CsMgAgTe₂ (space group I4̄m2) by DFT-PBEsol -> static permittivity 11
MgCd₂S₃ (space group P3m1), biaxially strained by -3% in the (0001) plane by DFT-PBEsol -> static permittivity 8
Ruddlesden-Popper Ba2ZrO4 (space group I4/mmm), at 6 GPa by DFT (r2SCAN) -> static permittivity 28
Hf₂ZrN₄ (space group C2/m) by DFT-PBEsol (remark: doubtful: two programs disagree under PBEsol) -> static permittivity 45
SnGeC₂ (space group Cmmm) by BLYP (remark: doubtful) -> static permittivity 13
CdBe₄S₂Se₃ (space group Imm2) by DFT-PBEsol -> static permittivity 9
TlHBr (space group Immm) by GAM -> static permittivity 12
Ag₂SOH₂ (space group Pmn2₁) by DFT-PBEsol (remark: doubtful) -> static permittivity 10